Simulation summary

## OH-terminated amorphous Al2O3 (7.2 OH nm⁻²), reaction O-H* + MoOCl4 → O-MoOCl3* + HCl at a full inhibitor layer of acetylacetone (enol) (bound by Hacac + OH* → C5H7O2* + H2O; 3.6 per nm²), supercell area 1.11 nm², p_gas = 10 Pa
transition-state theory on HSE06-D3(BJ)//r2SCAN+rVV10 results
remark: not checked against measurements; from a constrained structure, not a true saddle; one patch of a glass that a learned potential made; the slab has a lower form; with estimated vibrations
log10 of the reaction probability at 400 °C: -13.2

## gas-phase reaction Hf(CH3O)3Cp + HOSiH2OSiH2OH → Hf(OSiH2OSiH2OH)(CH3O)3 + CpH, path: direct proton transfer from the second OH; second reactant: a molecular model of a pair of neighbouring silanols; surface modeled: silica
transition-state theory with Eckart tunneling on ωB97M-V//ωB97X-D3(BJ) results
remark: not checked against measurements
log10 per-collision reaction probability (HPL, 100 °C): -7.5
log10 per-collision reaction probability (HPL, 200 °C): -7.7
log10 per-collision reaction probability (HPL, 300 °C): -7.7
log10 per-collision reaction probability (HPL, 400 °C): -7.8

## OH-terminated amorphous SiO2 (4.1 OH nm⁻²), reaction O-H* + Mo(NMe2)4 → O-Mo(NMe2)3* + HNMe2 (Mo(NMe2)4 = tetrakis(dimethylamido)molybdenum), supercell area 1.45 nm², p_gas = 10 Pa
transition-state theory on r2SCAN+rVV10 results
remark: this method missed its lab check on sticking probabilities; an upper limit; no saddle was found; one patch of a glass that a learned potential made; the slab has a lower form
log10 of the reaction probability at 250 °C: 0.0

## ligand-exchange channel of the gas-phase MoCl5 + SiH3N(CH3)2 reaction leading to Mo(N(CH3)2)Cl4 + SiH3Cl
transition-state theory with Eckart tunneling on ωB97M-V//ωB97X-D3(BJ) results
remark: not checked against measurements; overstated, as the saddle lies below the reactants
log10 per-collision reaction probability (HPL, 100 °C): -8.4
log10 per-collision reaction probability (HPL, 200 °C): -8.2
log10 per-collision reaction probability (HPL, 300 °C): -8.0
log10 per-collision reaction probability (HPL, 400 °C): -7.9

## the gas-phase reaction C6H5NH2 + Si(OCH3)(OSiH3)3 → Si(OH)(OSiH3)3 + C6H5NHCH3, second reactant: a molecular model of a methoxy group; surface modeled: silica
transition-state theory with Eckart tunneling on ωB97M-V//ωB97X-D3(BJ) results
remark: not checked against measurements
log10 per-collision reaction probability (HPL, 100 °C): -45.4
log10 per-collision reaction probability (HPL, 200 °C): -37.4
log10 per-collision reaction probability (HPL, 300 °C): -32.1
log10 per-collision reaction probability (HPL, 400 °C): -28.4

## W(110) (clean surface), reaction SiH3(NiPr2) → SiH2(NiPr2)* + H* (SiH3(NiPr2) = (diisopropylamino)silane) at a full inhibitor layer of (dimethylamino)trimethylsilane (bound by SiMe3(NMe2) → SiC5H14N* + ½ H2; 2.0 per nm²), supercell area 1.48 nm², p_gas = 10 Pa
transition-state theory on r2SCAN+rVV10 results
remark: not checked against measurements; an unconfirmed saddle; the inhibitors move aside, over an unknown barrier; with estimated vibrations
log10 of the reaction probability at 250 °C: 0.0

## addition VOCl3(g) + H2O(g) → V(OH)2Cl3(g)
transition-state theory with Eckart tunneling on ωB97M-V//ωB97X-D3(BJ) results
remark: not checked against measurements; may be far slower at low pressure
log10 per-collision reaction probability (HPL, 100 °C): -24.0
log10 per-collision reaction probability (HPL, 200 °C): -20.0
log10 per-collision reaction probability (HPL, 300 °C): -17.3
log10 per-collision reaction probability (HPL, 400 °C): -15.3

## gas-phase ligand exchange Ir(acac)(cod) + SiH2Cl2 → Ir(cod)Cl + SiH2ClOC(CH3)(CHC(CH3)(O)), acac: acetylacetonate, cod: 1,5-cyclooctadiene
transition-state theory with Eckart tunneling on ωB97M-V//ωB97X-D3(BJ) results
remark: not checked against measurements
log10 per-collision reaction probability (HPL, 100 °C): -14.7
log10 per-collision reaction probability (HPL, 200 °C): -13.0
log10 per-collision reaction probability (HPL, 300 °C): -11.8
log10 per-collision reaction probability (HPL, 400 °C): -11.0